Simulation summary

* As1 Ga6 P5 (P3m1, trigonal): PBE+D3(BJ) (remark: doubtful: it includes the strain energy of another functional's geometry) formation energy from the elements -0.37 eV per atom